Within HSE06@PBE, the (010) surface plane of monoclinic AsGaInP (space group No. 8) (d_slab = 8.2 Å) is found to have an electron affinity of 3.7 eV.
The (11-20) surface plane of rhombohedral Al4As2InP3 (space group No. 160) (d_slab = 8.0 Å) was studied in DFT-PBE, where its electron affinity equals 4.2 eV.
A two-dimensional crystal of monoclinic HfPtS2Se2 (space group No. 6) (1L nanosheet) was studied in DFT-r2SCAN, where its theoretical band gap equals 0.8 eV.
Within PBE+D3(BJ), a two-dimensional crystal of monoclinic HfSe4Sn (space group No. 12) (2-layer) is found to have a work function of 5.8 eV.
α-cristobalite GeO2 was studied in MACE-MPA-0 (machine-learned potential), where its elastic constant C44 equals 40.77 GPa.
The (100) surface plane of tetragonal AsCuSiZr (space group No. 129) (d_slab = 5.5 Å) was studied in DFT-PBE, where its density of states within about 0.2 eV of the Fermi level equals 0.618 states/eV per atom.
A neutral As-on-Al antisite (site 2 of 2) in GaAl4As5 (space group Imm2) (30-atom cell) was studied in DFT-PBE, where its mean outward shift of the defect site's first shell of neighbours equals 0.137 Å and its largest shift of a host atom equals 0.143 Å.
Within DFT-HSE06, Si substituting for P (next to 1 Al and 3 Sc) in ScAlP2 (space group P3m1) (5.56% Si) is found to have a theoretical gap between filled and empty levels of 0.965 eV, a net spin moment of the cell of 1 μB and a largest spin moment on one atom of 0.208 μB.
Within SevenNet-l3i5 (machine-learned potential), Ge_Al (site 1 of 4) in trigonal Al2InN3 (space group No. 156) (on 1 of 12 sublattice sites) is found to have a substitution energy of 2.4 eV.
A two-dimensional crystal of monoclinic ordered Sb2Se0.5Te2.5 (space group No. 10) (1L nanosheet) was studied in r2SCAN+D3(BJ), where its formation energy equals -0.1 eV/atom.
Cl_Se in hexagonal ordered InSe0.5S0.5 (space group No. 187) (on 1 of 8 sublattice sites) was studied in PBE+D3(BJ), where its lattice constant a equals 3.959 Å, its lattice constant c equals 16.36 Å, its mean distance from the doped site to its 3 nearest neighbours equals 2.739 Å and its change in volume per atom equals 0.138 %.
In_Ga in orthorhombic Al2GaN3 (space group No. 36) (on 1 of 4 sublattice sites) was studied in DFT-PBE, where its substitution energy equals 1.7 eV.
Within DFT-PBE, the (11-20) surface plane of trigonal Bi2CaMg2 (space group No. 164) (d_slab = 4.7 Å) is found to have a theoretical smallest direct gap of 1.438 eV.
The (110) surface of Nb2Mo3 (space group I4/mmm) (9.0 Å film) was studied in PET-MAD-S 1.6 (machine-learned potential), where its surface energy equals 2.7 J/m2.
Within MACE-MPA-0 (machine-learned potential), monoclinic Pd3Pt2 (space group No. 12) is found to have a bulk modulus of 190 GPa.
The (010) surface of YInScAlN4 (space group Cm) (8.8 Å film) was studied in DFT (LDA), where its ionization energy equals 4.5 eV.
Within PET-OMat-S (machine-learned potential), cubic ordered Sn0.625Si0.375 (space group No. 215) is found to have a formation energy of 0.1 eV/atom.
The (11-20) surface plane of rhombohedral ordered Zn0.5Hg0.5Te (space group No. 160) (d_slab = 9.1 Å) was studied in DFT-PBE, where its surface energy equals 0.1 J/m2.
Within DFT-PBEsol, the (001) surface plane of rock-salt CZr (d_slab = 14.1 Å) (remark: doubtful: it includes the strain energy of another functional's geometry) is found to have a surface energy of 1.8 J/m2. Experiment gives CZr (Fm-3m) a mean surface energy of 0.9 J/m².
Within DFT-PBEsol, tetragonal Fe2NiPt (space group No. 123) is found to have a formation energy of -0.2 eV/atom.
The (100) surface of NiFe (space group C2) (4.0 Å film) was studied in DFT-PBEsol, where its net magnetic moment equals 1.8 μB/atom.
Within AM05, Ge3C (space group R3m) (remark: doubtful: it includes the strain energy of another functional's geometry) is found to have a formation energy of 0.6 eV/atom.
WVO4 (space group P21) was studied in vdW-DF2, where its volume equals 11 Å³/atom.
Within DFT-PBEsol, a film, in (001) orientation, of Ag2In5 (around 7 Å thick, {210} surface in the parent cubic setting) (remark: doubtful) is found to have a density of states within about 0.2 eV of the Fermi level of 0.391 states/eV per atom.